Simulation summary

Crystal & Symmetry & Case & Functional & Remark & Result \\
\hline
ZrO$_2$(-111) (monoclinic, hydroxylated, bridging OH at 4.5 nm⁻²) & - & C atom (bonded to H and 2 O, and to O of the surface) of intact adsorbed HCOOH, coverage 0.75 per nm² & PBEsol ΔSCF on r²SCAN+rVV10 geometries & not checked against measurements; at best metastable, as a reacted form is lower; a bond of the surface opens & C 1s core-electron binding energy shift (ΔCEBE) from C attached to H and 2 O in gaseous HCOOH -2.03 eV \\
gas-phase dissociative ionization e⁻ + GaH2(SMe) → GaH(SMe) + H⁺ + 2 e⁻ & - & - & PBE0-D3(BJ)//ωB97X-D3(BJ) & not checked against measurements & 0 K thermochemical threshold energy 16.86 eV \\
product complex of the gas-phase protolysis Cu(iPr-amd) + HI → CuI + HiPr-amd & - & singlet; HiPr-amd: N,N'-diisopropylacetamidine, iPr-amd: N,N'-diisopropylacetamidinate & ωB97X-D3(BJ) & - & hydrogen–nitrogen distance for the bond that the reaction forms 1.01 angstrom; MBO of the H–N bond that forms in the reaction 0.98 \\
CsCl-type NiAl & - & substitutional tantalum impurity at the nickel site & DFT (PBEsol) & not checked against measurements & formation energy relative to the unstrained crystal at -1.5% hydrostatic volume strain 197 meV; formation energy relative to the unstrained crystal at +1.5% hydrostatic volume strain -189 meV; change in defect formation energy at -2% biaxial strain in the (001) plane 68 meV; change in defect formation energy at +2% biaxial strain in the (001) plane -276 meV; change in defect formation energy at -1% strain under uniaxial stress along [100] 17 meV; change in defect formation energy at +1% strain under uniaxial stress along [100] -38 meV \\
gaseous FeCp(CO)2 & - & name: dicarbonyl(cyclopentadienyl)iron & ωB97M-V//ωB97X-D3(BJ) & - & Fe 3d character of the excess-electron orbital in the relaxed anion 84 %; Fe 4s character of the excess-electron orbital in the relaxed anion 6 %; C 2p character of the excess-electron orbital in the relaxed anion 6 %; r$_{rms}$ (added-electron orbital, anion at its optimized geometry) 1.1 angstrom \\
monoclinic HfO2 & P21/c & interstitial H, charge -1 & DFT (PBEsol) & - & H–Hf distance (3rd nearest Hf atom) 2.37 angstrom; H–Hf stretching force constant for the 3rd nearest Hf atom -1.3 eV/Å² \\
InGaZnO$_4$ quenched into the amorphous state at 270 K ps⁻¹ & - & Zn atom (bonded to 4 O at 1.85 to 2.09 Å), defect-free, quenched sample 2 & r2SCAN meta-GGA & such values missed their lab check; a learned potential made the glass & C_Q(⁶⁷Zn) -38.1 MHz; asymmetry η$_Q$ of the quadrupole coupling tensor 0.24 \\
gas-phase ion-pair formation e⁻ + SnMe2F → SnMe2⁺ + F⁻ + e⁻ & - & - & ωB97M-V//ωB97X-D3(BJ) & not checked against measurements & 0 K thermochemical threshold energy 8.35 eV \\
bare W(110) & - & (cyclopentadienyl)trimethoxohafnium adsorbed on a full inhibitor layer of bis(dimethylamino)dimethylsilane (bound by SiMe2(NMe2)2 → SiC4H12N* + C2H6N*; 1.3 per nm²), 1.48 nm² cell, gas at 10 Pa & transition-state theory on rev-vdW-DF2//r²SCAN+rVV10 & not checked against measurements; with estimated vibrations & log10 of the equilibrium fractional coverage by the intact molecule at 250 °C, ignoring reactions -10.2 \\
RuAl & Pm-3m & Ar trapped at a vacancy of Al, Ar next to 7 Al and 7 Ru, one Ru atom moved from its own site to a site of Al & r2SCAN meta-GGA & rough, from a coarse k-mesh & V$_{rel}$ 12.9 Å³ \\
low quartz (SiO$_2$) & - & fluorine-vacancy pair (F$_{O}$–V$_{Si}$), charge +1, C1 symmetry, local vibrational mode: the highest of 2 found about its light atoms, an asymmetric O-O-Si stretch, in a phonon gap & HSE06 at r²SCAN's lattice & its lab check passed, but had no case like this; further local modes may be missing & harmonic wavenumber for a supercell of 72 lattice sites with single-k-point sampling 980 cm-1 \\
cleavage of the Si–O bond in the borosilicate glass model cluster Si(OH)$_3$–OB(OH)$_2$ by aqueous F⁻ & - & 3 further explicit waters, etchant at 1 mol/L, associative path & r²SCAN-D4/SMD//B3LYP-D4 & this method missed its lab check & G(reactant complex) − G(separated reactants) at 25 °C -2.4 kJ/mol; G$_{rel}$ of the 1st TS (forming Si–F bond, 25 °C, zero at separated reactants) 28.1 kJ/mol; ΔG(INT) vs. separated reactants (adduct, 25 °C) 5.9 kJ/mol; Gibbs energy of the Si–O cleavage transition state (TS2) at 25 °C measured from the reactants at infinite separation 36.5 kJ/mol; product-complex free energy at 25 °C, referenced to the free reactants 2.9 kJ/mol \\
MoBr$_4$(a) → MoBr$_3$(a) + Br(a) on the Mo(110) surface with a preadsorbed bromine density of 5.3 atoms/nm² & - & 1.12 nm² cell & harmonic transition-state theory on r²SCAN+rVV10//rev-vdW-DF2 & the same calculation in rev-vdW-DF2 missed its lab check on clean surfaces' barriers; the layer rearranges into a higher form than its reference, and a lower one may exist; the barrier may be too high, as the path starts above the reactants' lowest state; no saddle, and the path may rise further & log10 of the reverse reaction rate per site in s⁻¹ at unit coverages and 300 °C 2.0 \\
tetragonal LuNi$_2$Ge$_2$ & No. 139 & - & PBEsol + Boltzmann transport & the same calculation in r2SCAN missed its lab check & electron mean free path λ along a at 295 K, from the ρλ product and the phonon-limited resistivity 3.98 nm; electron mean free path λ along c at 295 K, from the ρλ product and the phonon-limited resistivity 5.25 nm; current-weighted average electronic mean free path in the a direction at 295 K 5.10 nm; λ$_e$ along c (current-weighted, T = 295 K) 5.97 nm \\
free pair of neutral strontium and zirconium atoms & - & lowest electronic state found, head-on collision, by centre-of-mass energy & scalar-relativistic Hartree-Fock & not checked against measurements & distance of closest approach r$_0$ at E = 1000 eV 0.645 angstrom; distance of closest approach r$_0$ at E = 3000 eV 0.4625 angstrom \\
zincblende ZnSe & No. 216 & substitutional nickel impurity at the zinc site, net spin 2 μB at charge 0 and 1 μB at charge -1 & HISS & - & configuration coordinate displacement ΔQ for the 0/-1 transition 2.12 amu^½ Å; maximum atomic displacement between charge states 0 and -1 0.08 angstrom \\
gas-phase reaction MoOI2 → MoOI + I & - & - & CCSD(T)//PBE0-D3(BJ) & not checked against measurements & reaction enthalpy at 298 K 299.9 kJ/mol \\
bare Ir(111) & - & Cl atom (bonded to Mo, and to Ir of the surface; Cl-Mo 2.57 Å, Cl-surface Ir 2.39 Å; one of 2 alike) of intact adsorbed MoCl5, coverage 0.98 per nm² & PBEsol ΔSCF on r²SCAN+rVV10 geometries & its lab check passed, but had no case like this; may be in another magnetic state & binding energy E$_b$ of the chlorine 2p3/2 level with respect to the Fermi energy after calibration to one experimental line 198.08 eV \\
gaseous NH2F & - & name: fluoroamine & ωB97X-D3(BJ) & - & N–H interatomic distance (central atom to ligand) 1.020 angstrom; R_N–F 1.415 angstrom; θ(F–N–H) 102 °; H–N–H angle 106 ° \\
single Cd atom on freestanding 1T-PtSe$_2$ monolayer with one Se vacancy in the top Se layer & - & - & HSE06+rVV10 on r²SCAN+rVV10 geometries & not checked against measurements; assumes that the spin changes freely & activation energy for passing through the sheet from above, starting from the landing site 2.15 eV; bottom-to-top penetration barrier (E$_b$) from the as-landed adsorbed state 0.79 eV \\
clean (0001) surface of β-Si$_3$N$_4$ & - & O atom (in O2; bonded to O, and to Si of the surface) of reacted O3 (split into O (on Si) and O2 (on N and Si)), coverage 0.67 per nm² & r²SCAN on r²SCAN+rVV10 geometries & the surface is metastable, as it has a lower form; other products may be lower & O Bader charge (ground state) -0.86 e \\
cleavage of the Si–O bond in Si(OH)$_3$-OH by aqueous H$_2$PO$_4$⁻ & - & 3 further explicit waters, etchant at 1 mol/L, associative path & ωB97M-V/C-PCM//B3LYP-D4 & this method missed its lab check & ΔG‡(25 °C, largest rise from reactants or any earlier minimum) 56.2 kJ/mol; log10 of the reaction rate per bond in 1/s from the Eyring equation at 25 °C with 1 M etchant 2.9 \\
gaseous CF3O & - & name: trifluoromethoxy radical & ωB97M-V//ωB97X-D3(BJ) & not checked against measurements; DFT may falsely share the charge between the ion's pieces & adiabatic ionization energy (the cation is much stretched) 12.77 eV \\
Hf$_{0.5}$Zr$_{0.5}$O$_2$ (polar orthorhombic Pca2₁) doped with Gd on 6.25% of the cation sublattice and charge-balanced by vacancies on 1.56% of O sites & - & (111) film at 0% biaxial strain, one quasi-random Hf15Zr15Gd2O63 cell, uniform polarization reversal with the polar and spacer layers swapping roles & r²SCAN+rVV10 & 4f levels left out & average volume per cation in the transition-state structure 33.87 Å³; computed band gap E$_g$ (at the transition state) 4.07 eV \\
elementary step SiI$_3$CH$_3$* + * → SiI$_2$CH$_3$* + I* on Cu(111) & - & - & rev-vdW-DF2 & not checked against measurements & reaction energy with each species adsorbed separately -0.55 eV \\
Sn-doped polar orthorhombic (Pca2_1) HfO$_2$ with Sn on 6.25% of the cation sites and uncompensated vacancies on 3.12% of the O sites & - & stress-free, one quasi-random Hf30Sn2O62 cell, uniform polarization reversal through the tetragonal structure & r²SCAN+rVV10 & not checked against measurements; the tetragonal structure is distorted & switching barrier E$_b$ 80.7 meV per formula unit; energy of the switched state referenced to the as-built state, dopants staying on the same sites 59.3 meV per formula unit; P$_s$ = ΔP/2 along the c axis 45.7 μC/cm² \\
gaseous Zn(OMe)2 & - & name: dimethoxozinc & binary-encounter-Bethe (BEB) theory on Hartree-Fock orbitals with an ωB97M-V threshold & not checked against measurements & maximum total electron-impact ionization cross section 11.5 Å²; E(σ$_{max}$) for electron-impact ionization 89 eV \\
free pair of neutral palladium and osmium atoms & - & lowest electronic state found, classical scattering by the repulsive part of the potential, by centre-of-mass energy & scalar-relativistic LDA & not checked against measurements & transport cross section at 100 eV 4.91 Å²; transport cross section at 300 eV 3.33 Å²; transport cross section at 1000 eV 2.00 Å²; transport cross section at 3000 eV 1.14 Å² \\
one Mn atom on free-standing monolayer 1H-WS2 with a vacancy of one W and three of its S neighbours (cut from the upper face) & - & where it lands from above & r²SCAN+rVV10 & - & Q$_B$(Mn) 0.84 e; Hirshfeld spin population of Mn, N↑ − N↓ 3.16 Bohr magnetons; M$_{tot}$ 1 Bohr magnetons; shortest Mn-S distance 2.27 angstrom; shortest Mn-W distance 3.05 angstrom \\
tetragonal CuAl$_2$ & No. 140 & randomly distributed Al_Cu substitutional defects, 11.9 per 100 lattice sites, or 36% of the Cu sites & LDA on PBEsol geometries & - & DOS at E$_F$ 0.29 states/(eV atom) \\
cubic MgO & No. 225 & hydrogen-hydrogen pair (H$_{i}$–H$_{i}$), charge 0, C3v symmetry, local vibrational mode: the 3rd highest of 4, mainly a rattling of the whole H2 molecule, 2-fold degenerate & r2SCAN meta-GGA & the structure may be metastable in r2SCAN; the structure changed as it relaxed & isotope shift of the harmonic frequency on replacing both H atoms of the defect with D -296.1 cm-1; ν(H)/ν(D) (harmonic, H → D at both defect H atoms) 1.348 \\
O-precovered Ru(0001) (0.25 ML, hcp sites, 2×2) & - & N atom (in C3H9AlN; bonded to 3 C and Al) of reacted AlH3(NMe3) (split into C3H11AlN (on O and Ru) and H (on Ru)), coverage 0.99 per nm² & r²SCAN+rVV10 & other products may be lower & interatomic distance between bonded N and C atoms 1.48 angstrom; interatomic distance between bonded N and Al atoms 1.98 angstrom; vertical offset Δz from the highest non-H atom of the pre-adsorption surface 2.7 angstrom \\